First-principles data

| formula | system | method | remark | result |
|---|---|---|---|---|
| bare ruthenium(0001) | (cyclopentadienyl)tris(dimethylamido)hafnium adsorbed on a full inhibitor layer of HCOOH (bound by HCOOH → CHO2* + ½ H2; 7.6 per nm²), supercell area of 1.57 nm² | transition-state theory on rev-vdW-DF2//r2SCAN+rVV10 | not checked against measurements; with estimated vibrations | Arrhenius activation energy for molecular desorption (250 °C) 0.80 eV; log10 of the first-order rate constant for molecular desorption in s⁻¹ at 150 °C 9.6; log10 of the first-order rate constant for molecular desorption in s⁻¹ at 250 °C 11.4; log10 of the first-order rate constant for molecular desorption in s⁻¹ at 350 °C 12.6 |
| amorphous SiO2 with 4.1 OH per 100 Å² of surface | RuO4 adsorbed on a full inhibitor layer of butyltrihydroxysilane (bound by Si(nBu)(OH)3 + H* → SiC4H11O2* + H2O; 2.8 per nm²), less one molecule per cell,, supercell area of 1.45 nm² | transition-state theory on HSE06-D3(BJ)//r2SCAN+rVV10 | not checked against measurements; one patch of a glass that a learned potential made; the slab has a lower form; with estimated vibrations | Arrhenius activation energy for molecular desorption (250 °C) 0.56 eV; log10 of the first-order rate constant for molecular desorption in s⁻¹ at 150 °C 8.8; log10 of the first-order rate constant for molecular desorption in s⁻¹ at 250 °C 10.1; log10 of the first-order rate constant for molecular desorption in s⁻¹ at 350 °C 10.9 |
| amorphous HfO2 with 6.7 OH per nm² | tetrakis(tert-butoxo)hafnium adsorbed on a full inhibitor layer of aniline (bound by aniline + OH* → C6H6N* + H2O; 4.2 per nm²), 1.19 nm² cell | transition-state theory on HSE06-D3(BJ)//r2SCAN+rVV10 | not checked against measurements; crowded by its periodic images; one patch of a glass that a learned potential made; with estimated vibrations | Arrhenius activation energy for molecular desorption (250 °C) 0.97 eV; log10 of the first-order rate constant for molecular desorption in s⁻¹ at 150 °C 9.2; log10 of the first-order rate constant for molecular desorption in s⁻¹ at 250 °C 11.5; log10 of the first-order rate constant for molecular desorption in s⁻¹ at 350 °C 13.0 |
| bare tungsten(110) | MoCl5 adsorbed on a full inhibitor layer of methanesulfonic acid (bound by MeSO3H → CH3SO3* + ½ H2; 6.1 per nm²), less one molecule per cell,, supercell area of 1.48 nm² | transition-state theory on r2SCAN+rVV10 | not checked against measurements; with estimated vibrations | Arrhenius activation energy for molecular desorption (400 °C) 2.29 eV; log10 of the desorption prefactor of the molecularly adsorbed species in s⁻¹ at 400 °C 18.7; log10 of the first-order rate constant for molecular desorption in s⁻¹ at 250 °C -3.4; log10 of the first-order rate constant for molecular desorption in s⁻¹ at 400 °C 1.6; log10 of the first-order rate constant for molecular desorption in s⁻¹ at 550 °C 4.7 |
| bare amorphous Al2O3 substrate | tetrakis(ethylmethylamido)hafnium adsorbed, supercell area of 1.11 nm² | transition-state theory on ωB97M-V//r2SCAN+rVV10 | not checked against measurements; crowded by its periodic images; includes a rearrangement of the surface; one patch of a glass that a learned potential made | Arrhenius activation energy for molecular desorption (250 °C) 4.65 eV; log10 of the first-order rate constant for molecular desorption in s⁻¹ at 150 °C -31.1; log10 of the first-order rate constant for molecular desorption in s⁻¹ at 250 °C -20.5; log10 of the first-order rate constant for molecular desorption in s⁻¹ at 350 °C -13.3; log10 of the first-order rate constant for molecular desorption in s⁻¹ at 450 °C -8.1 |
| a-Si3N4 with 4.3 NH2/nm² and 4.3 NH/nm² | butyltrihydroxysilane adsorbed, supercell area of 1.16 nm² | transition-state theory on r2SCAN+rVV10 | not checked against measurements; one patch of a glass that a learned potential made; the slab has a lower form | Arrhenius activation energy for molecular desorption (250 °C) 1.34 eV; log10 of the desorption prefactor of the molecularly adsorbed species in s⁻¹ at 250 °C 20.2; log10 of the first-order rate constant for molecular desorption in s⁻¹ at 150 °C 4.1; log10 of the first-order rate constant for molecular desorption in s⁻¹ at 250 °C 7.2; log10 of the first-order rate constant for molecular desorption in s⁻¹ at 350 °C 9.3; log10 of the first-order rate constant for molecular desorption in s⁻¹ at 450 °C 10.8 |